First-principles data

When Ba2MgThSe5 (space group Cmc21) is calculated with r2SCAN+rVV10, the mean net atomic charge of Ba from Bader analysis is 1.45 e, the mean net atomic charge of Mg from Bader analysis is 1.65 e, the mean net atomic charge of Th from Bader analysis is 2.23 e and the mean net atomic charge of Se from Bader analysis is -1.36 e.
When Ce2PH4 (space group R-3m) is calculated with DFT-r2SCAN, the mean net atomic charge of Ce from Bader analysis is 1.81 e, the mean net atomic charge of P from Bader analysis is -1.34 e and the mean net atomic charge of H from Bader analysis is -0.57 e.
We ran DFT-r2SCAN on Al4Ga3InSr2 (space group P-4m2) and found that its mean net atomic charge of Sr from Bader analysis is 1.36 e, its mean net atomic charge of In from Bader analysis is -1.00 e, its mean net atomic charge of Ga from Bader analysis is -1.60 e and its mean net atomic charge of Al from Bader analysis is 0.78 e.
When Sn2BaTe4 (space group I422) is calculated with r2SCAN+rVV10, the mean net atomic charge of Ba from Bader analysis is 1.42 e, the mean net atomic charge of Sn from Bader analysis is 0.65 e and the mean net atomic charge of Te from Bader analysis is -0.68 e.
We ran r2SCAN+U on WScCa2O6 (space group C2/m) and found that its mean net atomic charge of Ca from Bader analysis is 1.61 e, its mean net atomic charge of Sc from Bader analysis is 2.09 e, its mean net atomic charge of W from Bader analysis is 2.87 e and its mean net atomic charge of O from Bader analysis is -1.36 e.
When CaMnSb3 (space group Pbcm) is calculated with DFT-r2SCAN, the mean net atomic charge of Ca from Bader analysis is 1.41 e, the mean net atomic charge of Mn from Bader analysis is 0.61 e and the mean net atomic charge of Sb from Bader analysis is -0.67 e.
We ran DFT-r2SCAN on LaC2IO6 (space group C2/c) and found that its mean net atomic charge of La from Bader analysis is 2.35 e, its mean net atomic charge of C from Bader analysis is 2.38 e, its mean net atomic charge of I from Bader analysis is 0.57 e and its mean net atomic charge of O from Bader analysis is -1.28 e.
We ran r2SCAN+rVV10 on Pb2Ba5I2 (space group Cmce) and found that its mean net atomic charge of Ba from Bader analysis is 1.19 e, its mean net atomic charge of Pb from Bader analysis is -2.07 e and its mean net atomic charge of I from Bader analysis is -0.91 e.
We ran DFT-r2SCAN on ZnPt6Mg5 (space group Cmmm) and found that its mean net atomic charge of Mg from Bader analysis is 1.63 e, its mean net atomic charge of Pt from Bader analysis is -1.45 e and its mean net atomic charge of Zn from Bader analysis is 0.55 e.
When Fe6IrGe (space group P4/mmm) is calculated with DFT-r2SCAN, the mean net atomic charge of Fe from Bader analysis is 0.27 e, the mean net atomic charge of Ir from Bader analysis is -1.20 e and the mean net atomic charge of Ge from Bader analysis is -0.44 e.
We ran DFT-r2SCAN on Ga2AgBa2 (space group C2/m) and found that its mean net atomic charge of Ba from Bader analysis is 1.18 e, its mean net atomic charge of Ag from Bader analysis is -0.70 e and its mean net atomic charge of Ga from Bader analysis is -0.83 e.
We ran DFT-r2SCAN on Ti2NiZn (space group Pmma) and found that its mean net atomic charge of Ti from Bader analysis is 1.18 e, its mean net atomic charge of Ni from Bader analysis is -1.38 e and its mean net atomic charge of Zn from Bader analysis is -0.99 e.
We ran DFT-r2SCAN on IrRhTiSc (space group F-43m) and found that its mean net atomic charge of Sc from Bader analysis is 1.60 e, its mean net atomic charge of Ti from Bader analysis is 1.51 e, its mean net atomic charge of Rh from Bader analysis is -1.20 e and its mean net atomic charge of Ir from Bader analysis is -1.90 e.
When Cm5Tc2O12 (space group C2/m) is calculated with DFT-r2SCAN, the average Bader charge of Cm is 2.13 e, the mean net atomic charge of Tc from Bader analysis is 2.11 e and the mean net atomic charge of O from Bader analysis is -1.24 e.
When SrNiGe (space group P213) is calculated with DFT-r2SCAN, the mean net atomic charge of Sr from Bader analysis is 1.34 e, the mean net atomic charge of Ni from Bader analysis is -0.65 e and the mean net atomic charge of Ge from Bader analysis is -0.69 e.
When Sn2Rh5Ge (space group Pbam) is calculated with DFT-r2SCAN, the mean net atomic charge of Rh from Bader analysis is -0.44 e, the mean net atomic charge of Sn from Bader analysis is 0.86 e and the mean net atomic charge of Ge from Bader analysis is 0.48 e.
When Hf5Mn4Ir (space group P4/mmm) is calculated with DFT-r2SCAN, the mean net atomic charge of Hf from Bader analysis is 1.18 e, the mean net atomic charge of Mn from Bader analysis is -1.03 e and the mean net atomic charge of Ir from Bader analysis is -1.81 e.
When TiV2Te6 (space group P-1) is calculated with r2SCAN+rVV10, the mean net atomic charge of Ti from Bader analysis is 1.47 e, the mean net atomic charge of V from Bader analysis is 1.14 e and the mean net atomic charge of Te from Bader analysis is -0.63 e.
When Ca5CuO6 (space group C2/m) is calculated with r2SCAN+U, the mean net atomic charge of Ca from Bader analysis is 1.52 e, the mean net atomic charge of Cu from Bader analysis is 1.10 e and the mean net atomic charge of O from Bader analysis is -1.45 e.
When Ca3Sb2F (space group Pnma) is calculated with r2SCAN+rVV10, the mean net atomic charge of Ca from Bader analysis is 1.46 e, the mean net atomic charge of Sb from Bader analysis is -1.73 e and the mean net atomic charge of F from Bader analysis is -0.90 e.
When Zn2Cu2Pd7 (space group C2/m) is calculated with DFT-r2SCAN, the mean net atomic charge of Pd from Bader analysis is -0.20 e, the mean net atomic charge of Cu from Bader analysis is 0.21 e and the mean net atomic charge of Zn from Bader analysis is 0.49 e.
We ran r2SCAN+rVV10 on In7CsS9 (space group Pmmn) and found that its mean net atomic charge of Cs from Bader analysis is 0.84 e, its mean net atomic charge of In from Bader analysis is 1.15 e and its mean net atomic charge of S from Bader analysis is -0.99 e.
When Mn2BaSi2O7 (space group C2/c) is calculated with r2SCAN+U, the mean net atomic charge of Ba from Bader analysis is 1.69 e, the mean net atomic charge of Mn from Bader analysis is 1.52 e, the mean net atomic charge of Si from Bader analysis is 3.30 e and the mean net atomic charge of O from Bader analysis is -1.62 e.
We ran DFT-r2SCAN on Nb9O21(PO4) (space group I-4) and found that its mean net atomic charge of Nb from Bader analysis is 2.91 e, its mean net atomic charge of P from Bader analysis is 3.90 e and its mean net atomic charge of O from Bader analysis is -1.20 e.